Within DFT (PBE), a sheet of InS is found to have an electron affinity of 4.42 eV. Within DFT (PBE), the PbSb2O6-type calcium metaantimonate(11-20) surface (7.9 Å thick film) (remark: doubtful: it includes the strain energy of another functional's geometry) is found to have a surface energy of 1.28 J/m². A neutral Y vacancy (site 2 of 2) in Y2TaNbO8 (C2) (24-atom cell) was studied in DFT (PBEsol) (remark: doubtful: the moment doesn't fit the electron count, so bands are partly filled on this k-mesh), where its net spin moment of the cell equals 1.639 μB and its largest spin moment on one atom equals 0.185 μB. Within r2SCAN+D3(BJ), the (0001) facet of gray antimony (Sb) (18.4 Å thick film) is found to have a surface energy of 0.32 J/m². MgCd2ZnO4 (Amm2) was studied in DFT (PBE), where its bulk modulus equals 98 GPa. Within DFT (PBEsol), a Ta dopant on a Ti site in ZrTiSrBaO<sub>6</sub> (F-43m) (substitution level 1/4) is found to have a substitution energy of 0.80 eV. Within DFT (PBE), the (001) surface of Cu2NiSn (Cmcm) (4.3 Å film) is found to have a work function of 4.47 eV. As substituting for S in galena (PbS) (Fm-3m) (1 in 16) was studied in r2SCAN meta-GGA, where its substitution energy equals 1.59 eV. A neutral missing S atom (next to 1 Hg and 3 Mg) in HgMgS<sub>2</sub> (R3m) (28-atom supercell, referenced to the pure elements) was studied in DFT (PBE) (remark: doubtful: it includes the strain energy of another functional's geometry), where its formation energy equals 2.01 eV. the SnHfO<sub>4</sub>(100) surface (Cmmm) (6.8 Å thick film) was studied in r2SCAN meta-GGA, where its ionization energy equals 8.00 eV. Within DFT (PBE), ZnCdO<sub>2</sub> (Pm) (remark: doubtful) is found to have a density of states within about 0.4 eV of the Fermi level of 0.029 states/eV per atom. the SnGeTe<sub>2</sub>(110) surface (P4/mmm) (12.2 Å thick film) was studied in DFT-LDA (remark: doubtful: it includes the strain energy of another functional's geometry), where its surface energy equals 0.32 J/m². RuIrZnSn (P4mm) was studied in DFT (PBEsol), where its elastic Debye temperature equals 347.2 K. Within SevenNet-l3i5 (machine-learned potential), the Pt<sub>2</sub>GeSi(100) surface (Pmma) (7.4 Å thick film) is found to have a surface energy of 0.67 J/m². Within vdW-DF-C09, GaInNSb (P3m1) (remark: doubtful: it includes the strain energy of another functional's geometry) is found to have a formation energy of 0.03 eV per atom. In<sub>4</sub>AgNi<sub>5</sub>CoPd (Pmm2) was studied in DFT (PBE), where its magnetic moment equals 0.11 μB per atom. Within r2SCAN meta-GGA, a S dopant on a Cl site in Na<sub>3</sub>OCl (Pm-3m) (substitution level 1/8) is found to have a net spin moment of the cell of 0.998 μB and a largest spin moment on one atom of 0.121 μB. In<sub>2</sub>Sc<sub>2</sub>YN<sub>5</sub> (I4mm) was studied in vdW-DF-C09 (remark: doubtful: it includes the strain energy of another functional's geometry), where its formation energy equals -1.38 eV per atom. A neutral Sn-on-Ge antisite in SnGeO<sub>4</sub> (Cmmm) (cell size N<sub>atoms</sub> = 24) was studied in DFT (PBE), where its mean outward shift of the defect site's first shell of neighbours equals 0.108 Å and its largest shift of a host atom equals 0.130 Å. Within PBE+D3(BJ), a Sb dopant on a W site (site 2 of 2) in Mo<sub>2</sub>W<sub>2</sub>S<sub>7</sub>Se (Cm) (substitution level 1/4) (remark: doubtful) is found to have a net spin moment of the cell of 0.118 μB and a largest spin moment on one atom of 0.018 μB. A nanosheet of Bi<sub>2</sub>Sb<sub>2</sub>S<sub>3</sub>Te<sub>3</sub> was studied in HSEsol, where its electron affinity equals 4.74 eV. A sheet of In2PBr (Pmn21) (2 layers) was studied in PBE+D3(BJ) (remark: doubtful: the k-points may have missed a band edge, or a crossing of bands), where its ionization energy equals 5.66 eV. MoWTe<sub>4</sub> (P2<sub>1</sub>/m) was studied in DFT-LDA (remark: doubtful: it includes the strain energy of another functional's geometry), where its formation energy equals -0.20 eV per atom. Al<sub>8</sub>As<sub>2</sub>PN<sub>5</sub> (P1) (close dopant pair) was studied in MACE-MPA-0+D3(BJ) (machine-learned potential), where its interaction energy of the pair (negative for attraction) equals 1.585 eV.